| compound | space group | system | functional | remark | isotropic part of the ¹¹⁵In hyperfine interaction [MHz] | b(¹¹⁵In) (A∥ = a + 2b) [MHz] |
|---|---|---|---|---|---|---|
| bixbyite In2O3 | Ia-3 | Rh on In's site, charge +2, spin 1, on the In site with 6 O at a mean 2.18 Å, about Ci symmetry, nucleus: In with 6 O at 2.12 to 2.28 Å, 3.35 Å from the atom with the most spin, mean of 2 alike | PBEsol on HSE06 geometries | the isotropic part lacks core polarization | -12.9 | 0.29 |